DFT results

transition-state theory on optB88-vdW//r²SCAN+rVV10 run on Ru(0001) (clean surface), reaction RuO4 → RuO3* + O* at a full inhibitor layer of N,N-dimethylaniline (bound by PhNMe2 → C8H10N* + ½ H2; 1.9 per nm²), less one molecule per cell,, 10 Pa gas pressure, 1.57 nm² cell (remark: not checked against measurements; an unconfirmed saddle; its electronic state is in doubt; with estimated vibrations) finished: log10 of the net rate per site in s⁻¹ at 150 °C, ignoring competing reactions = 4.3, log10 of the net rate per site in s⁻¹ at 250 °C, ignoring competing reactions = 4.3, log10 of the net rate per site in s⁻¹ at 350 °C, ignoring competing reactions = 4.2
HISS run on Ti on In's site with added H near the interface of amorphous HfO2 on amorphous In3GaZn2O8, 3.1 Å into the amorphous In3GaZn2O8 from interface 1 (remark: one site in one model; not checked against measurements) finished: hydrogen binding energy (positive when bound, relative to the free atom) for EF at the top of the valence band of amorphous In₃GaZn₂O₈ = 5.39 eV, energy required to remove the H atom to a free atom, with the Fermi level at midgap of amorphous In₃GaZn₂O₈ = 3.79 eV, detachment energy of hydrogen as a free atom when the Fermi level lies at the conduction band edge of amorphous In₃GaZn₂O₈ = 2.20 eV
TASK on r²SCAN geometries run on Ti-doped InGaZnO₄ (R3m, 11.1% of Zn sites substituted, 1.4×10²¹ cm⁻³), crystalline, Ga and Zn in distinct layers, ordered neutral dopants, lattice constants fixed at pristine r2SCAN values, SOC neglected (remark: the same calculation in HSE06 missed its lab check) finished: optical (conductivity) effective mass of electrons = 0.498 mₑ, unscreened Drude plasma energy = 1.94 eV
rev-vdW-DF2 run on the reaction CH2NH2* → CHNH2* + H* on Si-terminated Mo3Si(110) (remark: this method missed its lab check) finished: ETS − EIS, with the adsorbed reactant as initial state = 0.91 eV
DD-r²SCAN run on zincblende InP, Ir-for-In substitution, net spin moment: 0 μB for charge +2, 1 μB for charge +1 (remark: from an extrapolated curve; such barriers missed their lab check, and real ones can be far lower) finished: classical electron-capture energy barrier from the crossing of the configuration-coordinate curves, initial charge +2 = 1.20 eV
PBEsol on HSE06 geometries run on m-HfO₂, complex formed by a Mg-for-Hf substitution and a N-for-O substitution, charge +2, spin 1/2, on the O site with 3 Hf at a mean 2.08 Å, about C1 symmetry, nucleus: Hf with 6 O at 2.00 to 2.26 Å and 1 N at 2.61 Å, 2.61 Å from the atom with the most spin finished: net unpaired spin inside the atomic Voronoi polyhedron = 0.030 electrons
DFT-LDA run on (Mg, Ta)-codoped w-AlN with Mg on 16.7% and Ta on 8.33% of cation sites, (0001) epitaxial film, +1% biaxial strain, alloy modeled by one Al₃₆Mg₈Ta₄N₄₈ SQS, polarization reversal of 48 formula units along the lowest path found without constraints (remark: not checked against measurements) finished: ferroelectric switching barrier = 77.2 meV per formula unit
GGA-PBEsol run on tetragonal Mg₂Rh (I4/mmm) finished: unit-cell parameter a = 3.167 Å, c-axis lattice parameter = 10.048 Å
scalar-relativistic LDA run on isolated system of one neutral iron atom and one neutral osmium atom, pair energy minus the sum of the isolated-atom energies, lowest state found (remark: not checked against measurements) finished: interaction energy at a separation of 0.7 Å = 700.7 eV, interaction energy at a separation of 0.8 Å = 388.7 eV, interaction energy at a separation of 0.9 Å = 221.7 eV
r²SCAN run on Al (Fm-3m), in shear on (111) along [11-2], other stresses relaxed (remark: not checked against measurements; approximate; only a few wavevectors were tested) finished: soft-phonon-limited theoretical strength (true stress) = 3.93 GPa, shear strain (engineering) at the first loss of stability = 15.3 %
r²SCAN run on a-InGaZnO₄, H atom (neighbours Zn at 1.63 Å (which has 3 O), Ga at 1.90 Å (4 O); nearest O at 2.46 and 2.55 Å) at interstitial H (charge -1; as H on metal; nearest metals Zn at 1.6 Å, Ga at 1.9 Å, Zn at 2.7 Å, Zn at 3.0 Å and Zn at 3.6 Å) (remark: such values missed their lab check, which had only other elements; a learned potential made the glass; usually not the lowest form at this charge) finished: ²H C_Q = 0.058 MHz, asymmetry parameter η of the electric field gradient tensor = 0.41
HISS run on complex of added fluorine and a trivalent carbon center (back-bonded to three Si) near the interface in SiO₂-covered polar-face 4H-SiC, 1.0 Å deep in 4H-SiC, interface 2, C-face (0001̄) 4H-SiC/SiO₂ (remark: one site in one model; shallow levels aren't counted; a lower structure may be missing) finished: stable charge state across the 4H-SiC band gap = 0.00 e
ωB97M-V//ωB97X-D3(BJ) run on gas-phase dissociative electron attachment e⁻ + RhCp(PH3) → Rh(PH3) + Cp⁻ (remark: not checked against measurements; a ground state's spin is unsure) finished: thermochemical reaction threshold ΔE(0 K) = 1.00 eV
HSE06-D3(BJ)//r²SCAN+rVV10 with a CCSD(T) cluster correction run on Si(111) with all top-layer Si atoms singly H-terminated, reaction Si-H* + GaMe3 → Si-GaMe2* + CH4 (ligand exchange on a hydrogen-ended surface), cell area 1.15 nm² (remark: not checked against measurements) finished: reaction barrier with respect to the adsorbed initial state = 1.40 eV, energy of the activated complex with the isolated reactants taken as zero = 0.93 eV, reverse barrier height measured from the adsorbed product state = 2.03 eV, overall Ea (max. rise from any state to a later state, incl. desorption) = 1.40 eV
r²SCAN+rVV10 run on gaseous triphenylbismuth (BiPh3), C atom (bonded to 2 C and Bi; one of 3 alike), free molecule finished: interatomic distance between bonded C atoms = 1.39 Å, length of the C–Bi bond = 2.25 Å
HSE run on 2H-AlN, Sb-for-Al substitution, zero net charge finished: interatomic separation r(Sb-N) for the 3 N atoms closest to Sb = 2.06 Å, radial force constant kr between Sb and each of its 3 nearest N neighbours = 12.7 eV/Å², Sb–N distance (4th nearest N atom) = 2.67 Å, k_stretch(Sb–N) for the 4th nearest N = 0.6 eV/Å²